Simulation summary

Na4Cu2S3 [C2/m], treated as non-magnetic
functional: DFT (r2SCAN)
cell volume per atom: 23.1 Å³ per atom

VMnBC [Cmcm]
functional: DFT (r2SCAN)
formation energy: -0.52 eV per atom

Hf5Sn2Te3Se9 [Pm]
functional: r2SCAN+rVV10
calculated energy gap: 0.59 eV

Na2ZrSiO5 [P4/nmm]
functional: DFT (r2SCAN)
ρ: 3.59 g/cm3
cohesive energy: 5.90 eV per atom
measured: Na2ZrSiO5 (orthorhombic): density = 3.605 g/cm³

MgCu [Pm-3m]
functional: r2SCAN+rVV10
formation energy: -0.04 eV per atom

FeRuF6 [R-3]
functional: DFT (r2SCAN)
ρ: 4.52 g/cm3
formation energy ΔEcp relative to the most competing phases: 14 meV atom⁻¹
cohesive energy: 4.25 eV per atom

cubic K2LiAlF6 [Fm-3m]
functional: the Bethe-Salpeter equation (on r2SCAN's bands)
BSE-calculated electron–hole binding energy of the lowest-lying spin-singlet exciton: 1.772 eV
energy offset ΔE of the lowest optically bright exciton from the lowest singlet state: 425 meV
first bright exciton's total oscillator strength: 16.99 per nm³
oscillator strength of the first bright exciton along its strongest polarization direction: 17.0 per nm³
exciton singlet–triplet splitting: 285.8 meV

KNa2BN2 [I4/mmm]
functional: DFT-PBE
cell volume per atom: 15.7 Å³ per atom